HSE06 on r2SCAN+rVV10 geometries predicts that Si-substituted wurtzite AlN (cation-site fraction 6.25%) with compensating cation vacancies (cation-site fraction 2.08%) (film orientation (0001), biaxial strain +2%, one Al44Si3N48 SQS, switching path: uniform, via layered hexagonal) has a theoretical energy gap (at the transition state) of 4.6 eV.

HSE06 on r2SCAN+rVV10 geometries gives La/Mo co-substituted Pca2₁ ZrO2 (La on 6.25% of cation sites, Mo on 3.12% of cation sites) (unstressed, one Zr29La2MoO64 SQS, uniform polarization inversion, SA-type oxygen displacement across the cation planes, Pbcm structure on the path) a theoretical energy gap (at the transition state) of 3.2 eV.

r²SCAN gives non-polar orthorhombic (Pbcn) HfO2 with Er on 6.25% of the cation sites and compensating vacancies on 1.56% of the O sites (clamped to the polar phase's (001) plane at -2% biaxial strain, in its own lowest orientation, one quasi-random Hf30Er2O63 cell) (remark: not checked against measurements; 4f levels left out) a theoretical energy gap (counting any defect levels) of 3.9 eV.

HSE06 on r2SCAN+rVV10 geometries gives a vdW heterobilayer (top layer MgCl2, bottom layer SnS2, 0° twist, AbC BcA stacking) (stacking order: bottom → top, anions: uppercase, in-plane lattices: strained to match) (remark: not checked against measurements) a theoretical energy gap of 2.4 eV.

HSE06 on r2SCAN+rVV10 geometries predicts that Y-substituted AlN in the layered hexagonal phase, kept flat, with Y at 33.3% cation-site occupancy (in-plane lattice fixed to that of wurtzite (0001) at +1% biaxial strain, one Al32Y16N48 special quasirandom structure) (remark: this method missed its lab check) has a theoretical energy gap (counting any defect levels) of 2.6 eV.

GGA-PBEsol gives Sc-substituted wurtzite Zn0.67Mg0.33O (cation-site fraction 4.17%) with compensating cation vacancies (cation-site fraction 2.08%) (zero pressure, one Zn29Mg16Sc2O48 SQS) (remark: the same calculation in HSE06 missed its lab check) a theoretical energy gap (counting any defect levels) of 1.4 eV.

HSE06 on r2SCAN+rVV10 geometries predicts that Mg/Ta co-substituted Pca2₁ ZrO2 (Mg on 6.25% of cation sites, Ta on 12.5% of cation sites) (zero pressure, one Zr26Ta4Mg2O64 SQS) (remark: not checked against measurements) has a theoretical energy gap (counting any defect levels) of 5.0 eV.

r2SCAN+rVV10 predicts that layered hexagonal (held flat) GaN with Li on 8.33% of the cation sites and Zr on 16.7% of the cation sites (stress-free, one quasi-random Ga36Zr8Li4N48 cell) (remark: the same calculation in HSE06 missed its lab check) has a theoretical energy gap (counting any defect levels) of 1.4 eV.

HSE06 on r2SCAN+rVV10 geometries gives In-substituted wurtzite GaN (16.7% cation-site substitution) ((0001) film, +2% biaxial strain, one Ga40In8N48 SQS, lowest-barrier unconstrained switching path found, 48 f.u.) a theoretical energy gap (at the transition state) of 2.4 eV.

DFT-LDA predicts that rock salt GaN with As on 2.08% of the anion sites (Ga48N47As supercell, cell shape and volume relaxed to zero stress) (remark: the same calculation in HSE06 missed its lab check) has a theoretical energy gap (counting any defect levels) of 0.0 eV.

DFT-LDA gives perovskite-phase KNbO3 ((110) film, +2% epitaxial strain, Cm phase) (remark: not checked against measurements; functionals give different space groups; one mode may be slightly unstable) a theoretical energy gap of 1.9 eV.

HSE06 on r2SCAN+rVV10 geometries predicts that layered hexagonal Al0.75Sc0.25N alloyed with Zn and Hf (2.08% and 2.08% of the cation sublattice, respectively), flat layers imposed (zero pressure, one Al34Sc12HfZnN48 SQS) (remark: this method missed its lab check) has a theoretical energy gap (counting any defect levels) of 3.1 eV.

DD-PBE0 on r2SCAN+rVV10 geometries predicts that rutile TiO2 with 1 B for Ti and 1 Ta for Ti in 16 formula units (lowest arrangement found, stress-free, space group P1) (remark: not checked against measurements; the rutile cell can't hold a distortion that may lower it) has a theoretical energy gap of 3.2 eV.

optB86b-vdW gives a bilayer of HfSSe (S-Hf-Se from the bottom) on HfSe2 in AbC AbC stacking (sites lettered from the bottom, anions in capitals, strained to a common lattice) (remark: not checked against measurements) a theoretical energy gap of 0.3 eV.

HSE06 on r2SCAN+rVV10 geometries gives cubic rocksalt (B1) GaN with 8.33% iron substitution on the cation sublattice (zero pressure, one Ga44Fe4N48 SQS) (remark: this method missed its lab check; an electronic state is unsure) a theoretical energy gap (counting any defect levels) of 1.8 eV.

HSE06 on r2SCAN+rVV10 geometries predicts that polar orthorhombic (Pca21) ZrO2 with La on 6.25% of the cation sites and compensating vacancies on 1.56% of the O sites ((111) film at +1% biaxial strain, one quasi-random Zr30La2O63 cell, uniform polarization reversal with oxygen crossing the cation planes, through Pbcm) has a theoretical energy gap (at the transition state) of 4.9 eV.

r²SCAN gives polar orthorhombic (Pca21) Hf0.5Zr0.5O2 with Ca on 6.25% of the cation sites and compensating vacancies on 3.12% of the O sites (clamped to the polar phase's (111) plane at 0% biaxial strain, in its own lowest orientation, one quasi-random Hf15Zr15Ca2O62 cell) (remark: not checked against measurements) a theoretical energy gap (counting any defect levels) of 4.0 eV.

r2SCAN+rVV10 gives SnSSe (S-Sn-Se from the top) on GaSe in the AbbA CaB stacking (stacking order: bottom → top, anions: uppercase, in-plane lattices: strained to match) (remark: not checked against measurements) a theoretical energy gap of 0.9 eV.

DFT-LDA predicts that P-doped anatase TiO2 (4 P on Ti sites and 1 Ti vacancy per 16 formula units) (most stable configuration found, fully relaxed cell, P1 symmetry) (remark: not checked against measurements) has a theoretical energy gap of 2.5 eV.

HSE06 on r2SCAN+rVV10 geometries gives wurtzite AlN with 25% Mg and 25% Ge on the cation sublattice (fully relaxed, one Al24Mg12Ge12N48 SQS, uniform switching through the layered hexagonal (P6_3/mmc) structure) a theoretical energy gap (at the transition state) of 2.3 eV.

HSE06 on r2SCAN+rVV10 geometries gives antipolar orthorhombic (Pbca) Hf0.5Zr0.5O2 with Sr on 3.12% of the cation sites and compensating vacancies on 1.56% of the O sites (clamped to the polar phase's (001) plane at +2% biaxial strain, in its own lowest orientation, one quasi-random Zr16Hf15SrO63 cell) (remark: not checked against measurements) a theoretical energy gap (counting any defect levels) of 5.5 eV.

HSE06 on r2SCAN+rVV10 geometries gives layered hexagonal GaN alloyed with Ca and Si (8.33% and 8.33% of the cation sublattice, respectively), flat layers imposed (in-plane lattice fixed to that of wurtzite (0001) at 0% biaxial strain, one Ga40Ca4Si4N48 special quasirandom structure) (remark: this method missed its lab check) a theoretical energy gap (counting any defect levels) of 2.9 eV.

HSE predicts that tetragonal HfO2 in P42/nmc with Ca at 3.12% of the cation sites, compensating O vacancies at 1.56% and non-compensating O vacancies at 3.12% of the O sites (zero pressure, one Hf31CaO61 SQS) (remark: not checked against measurements; the tetragonal cell is distorted, and is tetragonal only on average) has a theoretical energy gap (counting any defect levels) of 1.8 eV.

HSE06 on r2SCAN+rVV10 geometries predicts that layered hexagonal (held flat) ZnS with Cd on 4.17% of the cation sites (stress-free, one quasi-random Zn46Cd2S48 cell) (remark: this method missed its lab check) has a theoretical energy gap (counting any defect levels) of 2.6 eV.